Simulation summary

According to PBE, cubic SrZrO₃ [Pm-3m] (with the lattice vectors of SrRuO₃) has a Poisson's ratio (Hill average) of 0.309, a longitudinal speed of sound in a polycrystal of 8.609 km/s, a transverse speed of sound in a polycrystal of 4.527 km/s and an elastic Debye temperature of 650.4 K. In experiments on unstrained SrZrO3 (Pnma), the Poisson's ratio is 0.25.
According to GFN1-xTB (tight binding), NaCl-type CuCl has a Poisson's ratio (Hill average) of 0.364, a longitudinal speed of sound in a polycrystal of 4.920 km/s, a transverse speed of sound in a polycrystal of 2.273 km/s and an elastic Debye temperature of 298.0 K. Experimentally, CuCl (sphalerite, F-43m) has a Debye temperature of 240 K (300 K). Experimentally, CuCl (zincblende, F-43m) has a Poisson's ratio of 0.396 (Hill average from single-crystal stiffnesses, ultrasonic pulse), a longitudinal speed of sound of 3.512 km/s (Hill average from single-crystal stiffnesses, ultrasonic pulse) and a transverse speed of sound of 1.456 km/s (Hill average from single-crystal stiffnesses, ultrasonic pulse).
According to PBE, vacancy-ordered double perovskite Rb₂HfCl₆ has a Poisson's ratio (Hill average) of 0.282, a longitudinal speed of sound in a polycrystal of 2.248 km/s, a transverse speed of sound in a polycrystal of 1.238 km/s and an elastic Debye temperature of 130.3 K.
According to r2SCAN, zinc-blende AlP [F-43m] has a Poisson's ratio (Hill average) of 0.260, a Vickers hardness (empirical estimate) of 7.875 GPa, a longitudinal speed of sound in a polycrystal of 8.268 km/s, a transverse speed of sound in a polycrystal of 4.712 km/s and an elastic Debye temperature of 569.8 K. Measurements on it find a microindentation hardness of 5.5 GPa and a Debye temperature of 687 K (300 K).
According to PBE, rock-salt InN has a Poisson's ratio (Hill average) of 0.250, a longitudinal speed of sound in a polycrystal of 5.873 km/s, a transverse speed of sound in a polycrystal of 3.392 km/s and an elastic Debye temperature of 473.6 K. When InN (P63mc) is measured, the Debye temperature is 660 K (298 K).
According to PBEsol, orthorhombic Ta₂Mo [Fmmm] has a Poisson's ratio (Hill average) of 0.357, a longitudinal speed of sound in a polycrystal of 4.636 km/s, a transverse speed of sound in a polycrystal of 2.188 km/s and an elastic Debye temperature of 286.1 K.
At the optB86b-vdW level, cubic TaGe [Fm-3m] shows a Poisson's ratio (Hill average) of 0.326, a longitudinal speed of sound in a polycrystal of 4.543 km/s, a transverse speed of sound in a polycrystal of 2.311 km/s and an elastic Debye temperature of 293.9 K.
According to PBEsol, cubic ScAs [Fm-3m] (with the lattice vectors of ScP) has a Poisson's ratio (Hill average) of 0.284, a longitudinal speed of sound in a polycrystal of 6.328 km/s, a transverse speed of sound in a polycrystal of 3.476 km/s and an elastic Debye temperature of 439.1 K.
At the AM05 level, cubic ThNi₂ [Fd-3m] shows a Poisson's ratio (Hill average) of 0.349, a longitudinal speed of sound in a polycrystal of 4.109 km/s, a transverse speed of sound in a polycrystal of 1.979 km/s and an elastic Debye temperature of 265.1 K.
At the PW91 level, L12 AuCu3 [Pm-3m] shows a Poisson's ratio (Hill average) of 0.366, a longitudinal speed of sound in a polycrystal of 4.263 km/s, a transverse speed of sound in a polycrystal of 1.962 km/s and an elastic Debye temperature of 276.3 K. When it is measured, the Debye temperature is 284 K.
At the WC level, cubic Ga₄As₃P [P-43m] shows a Poisson's ratio (Hill average) of 0.242, a Vickers hardness (empirical estimate) of 6.640 GPa, a longitudinal speed of sound in a polycrystal of 5.124 km/s, a transverse speed of sound in a polycrystal of 2.989 km/s and an elastic Debye temperature of 349.4 K.
According to r2SCAN, Cd3GaC [Pm-3m] has a Poisson's ratio (Hill average) of 0.406, a longitudinal speed of sound in a polycrystal of 3.460 km/s, a transverse speed of sound in a polycrystal of 1.377 km/s and an elastic Debye temperature of 172.1 K.
At the r2SCAN level, cubic CsMgF₃ [Pm-3m] shows a Poisson's ratio (Hill average) of 0.254, a longitudinal speed of sound in a polycrystal of 5.230 km/s, a transverse speed of sound in a polycrystal of 3.002 km/s and an elastic Debye temperature of 405.6 K.
According to PBE+D3, B4P3N [P-43m] has a Poisson's ratio (Hill average) of 0.132, a Vickers hardness (empirical estimate) of 28.12 GPa, a longitudinal speed of sound in a polycrystal of 11.92 km/s, a transverse speed of sound in a polycrystal of 7.762 km/s and an elastic Debye temperature of 1173 K.
At the PBE level, cubic Cs₂AgGaF₆ [Fm-3m] shows a Poisson's ratio (Hill average) of 0.342, a longitudinal speed of sound in a polycrystal of 3.620 km/s, a transverse speed of sound in a polycrystal of 1.772 km/s and an elastic Debye temperature of 226.3 K.
According to PBEsol, vacancy-ordered double perovskite Cs2TeCl6 [Fm-3m] has a Poisson's ratio (Hill average) of 0.266, a longitudinal speed of sound in a polycrystal of 2.365 km/s, a transverse speed of sound in a polycrystal of 1.336 km/s and an elastic Debye temperature of 140.4 K.
At the LDA level, cubic RbMgF₃ [Pm-3m] (with the lattice vectors of KMgF₃) shows a Poisson's ratio (Hill average) of 0.261, a longitudinal speed of sound in a polycrystal of 6.613 km/s, a transverse speed of sound in a polycrystal of 3.759 km/s and an elastic Debye temperature of 543.5 K.
According to LDA, vacancy-ordered double perovskite Cs₂SnBr₆ has a Poisson's ratio (Hill average) of 0.290, a longitudinal speed of sound in a polycrystal of 2.635 km/s, a transverse speed of sound in a polycrystal of 1.433 km/s and an elastic Debye temperature of 150.1 K.
At the PBEsol level, cubic Cs₃Bi [Fm-3m] shows a Poisson's ratio (Hill average) of 0.291.
At the PBE level, zinc-blende ZnO shows a Poisson's ratio (Hill average) of 0.358, a longitudinal speed of sound in a polycrystal of 5.795 km/s, a transverse speed of sound in a polycrystal of 2.724 km/s and an elastic Debye temperature of 395.1 K. In the lab, ZnO (hexagonal, P63mc) shows a Poisson's ratio of 0.358 (293 K, polycrystal average from single-crystal data). In the lab, ZnO (wurtzite, P63mc) shows a transverse speed of sound of 2945 m/s and a Debye temperature of 416 K (calorimetric, low-temperature limit). In the lab, ZnO (zincite, P63mc) shows a longitudinal speed of sound of 6.4 km/s.
At the PBE level, diamond cubic Si [Fd-3m] shows a Poisson's ratio (Hill average) of 0.216, a Vickers hardness (empirical estimate) of 9.379 GPa, a longitudinal speed of sound in a polycrystal of 8.685 km/s, a transverse speed of sound in a polycrystal of 5.228 km/s and an elastic Debye temperature of 628.7 K. Measurements on Si (Fd-3m) find a Poisson's ratio of 0.279, a Knoop hardness of 1150 kgf/mm², or 11.28 GPa (cubic, 298 K), a longitudinal speed of sound of 9 km/s (293 K), a transverse speed of sound of 5.34 km/s and a Debye temperature of 640 K.
According to r2SCAN, gray tin (Sn) has a Poisson's ratio (Hill average) of 0.258, a Vickers hardness (empirical estimate) of 3.806 GPa, a longitudinal speed of sound in a polycrystal of 3.724 km/s, a transverse speed of sound in a polycrystal of 2.128 km/s and an elastic Debye temperature of 214.4 K. In experiments on Sn (Fd-3m), the Debye temperature is 210 K (gray, calorimetric, low-temperature limit). In experiments on Sn (I41/amd), the Vickers hardness is 0.069 GPa (microhardness) and the transverse speed of sound is 1.67 km/s (293 K, isotropic solid). In experiments on Sn (phase not stated), the longitudinal speed of sound is 3.32 km/s (plate (bulk) velocity). In experiments on Sn (tetragonal, I41/amd), the Poisson's ratio is 0.33 (298 K).
According to r²SCAN+SOC, ReO3-type WO₃ has a Poisson's ratio (Hill average) of 0.272, a longitudinal speed of sound in a polycrystal of 7.905 km/s, a transverse speed of sound in a polycrystal of 4.424 km/s and an elastic Debye temperature of 613.2 K. Measurements on WO3 (phase not stated) find a Debye temperature of 380 K (1 to 55 K, calorimetric, heat capacity).
According to PBEsol, rock-salt TiC has a Poisson's ratio (Hill average) of 0.215, a longitudinal speed of sound in a polycrystal of 10.18 km/s, a transverse speed of sound in a polycrystal of 6.132 km/s and an elastic Debye temperature of 940.6 K. In experiments on it, the Poisson's ratio is 0.19 (ceramic, 298 K, hot-pressed, pulse echo overlap), the longitudinal speed of sound is 10.09 km/s (ceramic, 96% dense, pulse-echo ultrasonic), the transverse speed of sound is 6.1 km/s (ceramic, 96% dense, pulse-echo ultrasonic) and the Debye temperature is 940 K (from elastic constants, per gram-atom of alloy).